Calculated properties

[HSE06 ΔSCF on HSE06+D3(BJ) geometries] amorphous HfO2 on monolayer WS2, Hf atom (bonded to 6 O at 1.96 to 2.30 Å; 1.9 Å from the defect's centre; 2.2 Å into the amorphous HfO2 from the interface) at an O vacancy (charge +2; 1.1 Å into the amorphous HfO2 from the interface) in a stack (remark: atoms' shifts narrowly missed their lab check; one small model of the interface; atoms move off their sites; the defect has rebonded away from its first site; the frozen core made Hf's shifts 21% too large in test molecules): Hf 4f core-level shift with respect to the mean binding energy in the interior of a-HfO2 without the defect = 0.76 eV
[PBEsol ΔSCF on HSE06 geometries] amorphous SiO2 with a monoclinic HfO2(001) overlayer, Hf atom (bonded to 6 O at 2.01 to 2.23 Å; 2.2 Å from the defect's centre; 4.0 Å into the monoclinic HfO2 from the interface) at an O vacancy (charge 0; 2.5 Å into the monoclinic HfO2 from the interface) in a stack (remark: atoms' shifts narrowly missed their lab check; one small model of the interface; the frozen core made Hf's shifts 21% too large in test molecules): ΔBE (Hf 4f, same atom, with defect minus without) = -0.53 eV, Hf 4f core-level shift in the initial-state approximation, with respect to the same atom in the absence of the defect = -0.23 eV, final-state relaxation contribution to the Hf 4f BE shift vs. the same atom with no defect = -0.30 eV
[PBEsol ΔSCF on HSE06 geometries] bilayer of a-HfO2 on top of a-InGaZn4O7, Hf atom (bonded to 6 O at 1.91 to 2.41 Å; 4.2 Å from the defect's centre; 4.1 Å into the amorphous HfO2 from the interface) at an O vacancy with added H (charge +3; 5.1 Å into the amorphous HfO2 from the interface) in a stack (remark: atoms' shifts narrowly missed their lab check; one small model of the interface; includes a wider rearrangement of the stack; atoms move off their sites; the passivant doesn't stay bonded at the defect; the defect has rebonded away from its first site; the frozen core made Hf's shifts 21% too large in test molecules): ΔBE (Hf 4f, same atom, with defect minus without) = 0.30 eV, Hf 4f core-level shift in the initial-state approximation, with respect to the same atom in the absence of the defect = 0.28 eV, final-state relaxation contribution to the Hf 4f BE shift vs. the same atom with no defect = 0.02 eV
[LAK ΔSCF on r2SCAN geometries] monoclinic HfO2(010) between TiN(001) electrodes with 7.5 more O per nm², Hf atom (bonded to 6 O at 2.06 to 2.19 Å; 2.5 Å from the defect's centre; 3.0 Å into the monoclinic HfO2(010) from the electrode's outer plane) at C on O's site (1.0 Å outside the electrode's outer plane) in a stack (remark: atoms' shifts narrowly missed their lab check; one small model of the interface; includes a wider rearrangement of the stack; atoms move off their sites; the shift's zero is unsure by a few tenths of an eV; the frozen core made Hf's shifts 21% too large in test molecules): hafnium 4f core-electron binding energy relative to its average between 3 and 5.5 Å from the metal in defect-free monoclinic HfO2(010) = -0.17 eV
[HSE06 ΔSCF on r2SCAN geometries] monoclinic HfO2 in P21/c, No. 14, defect pair of substitutional S on the O site and substitutional F on the O site, charge -1, on the O site with 3 Hf at 2.04 to 2.14 Å, atom: Hf with 5 O at 2.12 to 2.21 Å, 1 F at 2.36 Å and 1 S at 2.36 Å, 2.2 Å from the defect (remark: such values missed their lab check, which had only other elements; the frozen core may make Hf's shifts 10 to 20% too large): Hf 4f core-level shift relative to the perfect crystal = -1.82 eV
[PBEsol ΔSCF on HSE06 geometries] HfO2/GaN(0001), Hf atom (bonded to 4 O at 2.04 to 2.15 Å and 2 N at 2.37 to 2.41 Å; 3.1 Å from the defect's centre; 0.9 Å into the amorphous HfO2 from the interface at the N face (000-1) of GaN) at an N dangling bond (backed by three Ga) (charge 0; spin moment 1 μB; 1.2 Å into the GaN from the interface at the N face (000-1) of GaN) in a stack (remark: atoms' shifts narrowly missed their lab check; one small model of the interface; the mean of any spin-split line; the frozen core made Hf's shifts 21% too large in test molecules): Hf 4f core-level shift with respect to the mean binding energy in the interior of a-HfO2 without the defect = 0.08 eV
[r2SCAN ΔSCF on HSE06 geometries] amorphous HfO2 on amorphous InGa3Zn2O8, Hf atom (bonded to 6 O at 1.98 to 2.22 Å; 2.0 Å from the defect's centre; at the interface) at an O vacancy with added 2 H (charge +4; 1.0 Å into the amorphous HfO2 from the interface) in a stack (remark: atoms' shifts narrowly missed their lab check; one small model of the interface; includes a wider rearrangement of the stack; the passivant doesn't stay bonded at the defect; the frozen core made Hf's shifts 21% too large in test molecules): Hf 4f core-level shift with respect to the mean binding energy in the interior of a-HfO2 without the defect = 0.52 eV
[r2SCAN ΔSCF] HfZrO4 in Pc, Sr on Hf's site, polar orthorhombic phase, Hf and Zr in alternate (001) planes, charge 0, atom: Hf with 8 O at 1.99 to 2.58 Å, 3.7 Å from the defect (remark: such values missed their lab check, which had only other elements; the frozen core may make Hf's shifts 10 to 20% too large): Hf 4f core-level shift relative to the perfect crystal = 0.14 eV, initial-state contribution to the Hf 4f core-level shift relative to the perfect crystal = 0.14 eV, final-state relaxation contribution to the Hf 4f BE shift from the perfect-lattice value = 0.00 eV
[r2SCAN ΔSCF on HSE06 geometries] HfO2/SiO2 on Si(110), Hf atom (bonded to 5 O at 1.97 to 2.22 Å; 2.3 Å from the defect's centre; 1.4 Å into the amorphous HfO2 from the SiO2/HfO2 interface nearest the channel's upper face) at an O vacancy (charge 0; 0.6 Å into the amorphous SiO2 from the SiO2/HfO2 interface nearest the channel's upper face) in a stack (remark: atoms' shifts narrowly missed their lab check; one small model of the interface; a final state kept from drawing electrons into an empty level; the frozen core made Hf's shifts 21% too large in test molecules): Hf 4f core-level shift with respect to the mean binding energy in the interior of a-HfO2 without the defect = -0.02 eV
[r2SCAN ΔSCF on HSE06 geometries] bilayer of a-HfO2 on top of a-Al2O3, Hf atom (bonded to 6 O at 1.95 to 2.29 Å; 2.4 Å from the defect's centre; 3.5 Å into the amorphous HfO2 from the interface) at an O vacancy (charge +2; 5.1 Å into the amorphous HfO2 from the interface) in a stack (remark: atoms' shifts narrowly missed their lab check; one small model of the interface; includes a wider rearrangement of the stack; the frozen core made Hf's shifts 21% too large in test molecules): ΔBE (Hf 4f, same atom, with defect minus without) = 0.47 eV
[PBEsol ΔSCF on HSE06+D3(BJ) geometries] a-HfO2 on monolayer WSe2, Hf atom (bonded to 5 O at 2.03 to 2.13 Å; 2.0 Å from the defect's centre; 2.3 Å into the amorphous HfO2 from the interface) at an O vacancy (charge 0; 1.5 Å into the amorphous HfO2 from the interface) in a stack (remark: atoms' shifts narrowly missed their lab check; one small model of the interface; the frozen core made Hf's shifts 21% too large in test molecules): Hf 4f core-level shift with respect to the mean binding energy in the interior of a-HfO2 without the defect = -0.69 eV, Hf 4f core-level shift in the initial-state approximation, relative to the average for atoms inside the amorphous HfO2 in the absence of the defect = -0.18 eV, screening contribution to the Hf 4f binding-energy shift with respect to the average inside the a-HfO2 without the defect = -0.51 eV
[HSE06 ΔSCF on r2SCAN geometries] alpha-Al2O3, defect pair of substitutional Hf on the Al site and substitutional Hf on the Al site, charge -2, atom: Hf with 6 O at 2.02 to 2.27 Å, part of the defect (remark: such values missed their lab check, which had only other elements; the frozen core may make Hf's shifts 10 to 20% too large; less sure, as charge may have moved towards the hole): ΔE_B(Hf 4f) relative to Hf_Al (q = +1) = -4.71 eV
[PBEsol ΔSCF on HSE06 geometries] bilayer of a-HfO2 on top of a-InGaZnO4, Hf atom (bonded to 6 O at 1.98 to 2.34 Å; 2.3 Å from the defect's centre; 0.8 Å into the amorphous HfO2 from the interface) at an O vacancy (charge 0; 1.9 Å into the amorphous HfO2 from the interface) in a stack (remark: atoms' shifts narrowly missed their lab check; one small model of the interface; includes a wider rearrangement of the stack; atoms move off their sites; the carrier is trapped on other atoms nearby; the frozen core made Hf's shifts 21% too large in test molecules): ΔBE (Hf 4f, same atom, with defect minus without) = -0.16 eV, Hf 4f core-level shift in the initial-state approximation, with respect to the same atom in the absence of the defect = -0.16 eV, final-state relaxation contribution to the Hf 4f BE shift vs. the same atom with no defect = 0.00 eV
[PBEsol ΔSCF on HSE06 geometries] Hf0.5Zr0.5O2/SiO2 on Si(001), Hf atom (bonded to 5 O at 1.91 to 2.18 Å; 3.5 Å from the defect's centre; 2.8 Å into the amorphous Hf0.5Zr0.5O2 from the SiO2/Hf0.5Zr0.5O2 interface nearest the channel's lower face) at interstitial H (charge +1; 1.0 Å into the amorphous Hf0.5Zr0.5O2 from the SiO2/Hf0.5Zr0.5O2 interface nearest the channel's lower face) in a stack (remark: atoms' shifts narrowly missed their lab check; one small model of the interface; a final state kept from drawing electrons into an empty level; the frozen core made Hf's shifts 21% too large in test molecules): Hf 4f core-level shift with respect to the mean binding energy in the interior of a-Hf0.5Zr0.5O2 without the defect = 0.18 eV, Hf 4f core-level shift in the initial-state approximation, relative to the average for atoms inside the amorphous Hf0.5Zr0.5O2 in the absence of the defect = 0.07 eV, screening contribution to the Hf 4f binding-energy shift with respect to the average inside the a-Hf0.5Zr0.5O2 without the defect = 0.11 eV
[r2SCAN ΔSCF] monoclinic HfO2(001) between Ti3AlC(001) electrodes, Hf atom (bonded to 4 O at 1.98 to 2.47 Å, 1 Al at 2.97 Å and 1 Ti at 3.19 Å; 3.4 Å from the defect's centre; 2.6 Å into the monoclinic HfO2(001) from the electrode's outer plane) at F on O's site (2.7 Å into the monoclinic HfO2(001) from the electrode's outer plane) in a stack (remark: atoms' shifts narrowly missed their lab check; one small model of the interface; atoms move off their sites; the stack's own moments are left out; without the defect, a final state screened by an electron from the metal, up to 1 eV under the poorly screened one; a final state screened by an electron from the metal, up to 1 eV under the poorly screened one; the frozen core made Hf's shifts 21% too large in test molecules): ΔBE (Hf 4f, same atom, with defect minus without) = -0.37 eV
[HSE06 ΔSCF] orthorhombic Hf0.5Zr0.5O2(100) slab supported on non-crystalline SiO2, Hf atom (bonded to 6 O at 2.08 to 2.19 Å; 2.2 Å from the defect's centre; 3.5 Å into the orthorhombic Hf0.5Zr0.5O2 from the interface) at an O vacancy (charge +1; spin moment 1 μB; 4.5 Å into the orthorhombic Hf0.5Zr0.5O2 from the interface) in a stack (remark: atoms' shifts narrowly missed their lab check; one small model of the interface; the alloy is an ordered stand-in; the mean of any spin-split line; the frozen core made Hf's shifts 21% too large in test molecules): Hf 4f core-level binding energy shift, referenced to the mean line inside orthorhombic Hf0.5Zr0.5O2 without the defect = -0.01 eV
[HSE06 ΔSCF on r2SCAN geometries] rhombohedral LaAlO3 in R-3c, Hf on Al's site next to a vacancy of La, charge -2, atom: Hf with 6 O at 1.97 to 2.07 Å, part of the defect (remark: such values missed their lab check, which had only other elements; the frozen core may make Hf's shifts 10 to 20% too large): ΔE_B(Hf 4f) relative to Hf_Al (q = +1) = -0.36 eV
[PBEsol ΔSCF on HSE06 geometries] bilayer of a-HfO2 on top of a-In3GaZn2O8, Hf atom (bonded to 6 O at 2.00 to 2.27 Å; 3.1 Å from the defect's centre; 4.4 Å into the amorphous HfO2 from the interface) at an O vacancy (charge +2; 5.5 Å into the amorphous HfO2 from the interface) in a stack (remark: atoms' shifts narrowly missed their lab check; one small model of the interface; includes a wider rearrangement of the stack; atoms move off their sites; the frozen core made Hf's shifts 21% too large in test molecules; not converged with the cell's size): Hf 4f core-level shift with respect to the mean binding energy in the interior of a-HfO2 without the defect = 0.42 eV, Hf 4f core-level shift in the initial-state approximation, relative to the average for atoms inside the amorphous HfO2 in the absence of the defect = 0.41 eV